{"compound": "(112) CoNiB surface", "space_group": "Pnma, #62", "method": "DFT (r2SCAN)", "work function [eV]": 5.0}
{"compound": "(210) Ta2WSi surface", "space_group": "P4_2/nbc, #133", "method": "DFT (r2SCAN)", "work function [eV]": 4.4}